Compound & System & Functional & Remark & Result \\
\hline
aqueous equilibrium [LaCl(H2O)7]²⁺ + H2O ⇌ [LaCl(OH)(H2O)7]⁺ + H⁺ & - & PBE0-D3(BJ)/SMD//B3LYP-D4 with no outer waters and a literature proton hydration energy & the same calculation in ωB97M-V/SMD missed its lab check; the method's mean absolute error on like measurements is 4.1 log units & acid dissociation exponent at 25 °C 14.7 \\
Ni interstitial impurity inside a free-standing octahedral (1T) PtSe$_2$ monolayer & - & r2SCAN+rVV10 & the same atoms are lower as another defect; such values missed their lab check & (+/0) thermodynamic transition level above the valence band edge 0.05 eV; (+/0) thermodynamic transition level below the conduction band edge 1.53 eV; vacuum-referenced (+1/0) charge transition level -5.90 eV \\
InGaZnO$_4$ (amorphous, bare surface) & C atom (in C2H3O2; bonded to 3 H and C) of reacted acetic acid (split into C2H3O2 (on In and Zn) and H (on O)), at a coverage of 0.86/nm² & PBEsol ΔSCF on r2SCAN+rVV10 geometries & its lab check passed, but had no case like this; one small patch, and a learned potential made the glass; other products may be lower & C 1s XPS peak position on a binding-energy scale zeroed at the adsorbate-free surface's vacuum level and calibrated with one measured line 291.04 eV \\
Si(001)-(2×1):H & reaction Si2Cl6(g) + H* → SiCl3* + SiHCl3(g) (exchange with a surface group; the two bonds swap partners) at a surface Ge atom next to Si, cell area 2.36 nm² & r2SCAN+rVV10 & not checked against measurements; a lower path may exist & activation energy from the adsorbed state 2.32 eV; E(TS) − E(separated reactants) 1.84 eV; E$_a$,rev (from adsorbed products) 2.79 eV; overall barrier height including desorption, max(E$_j$ − E$_i$) over all states i and later states j 2.32 eV \\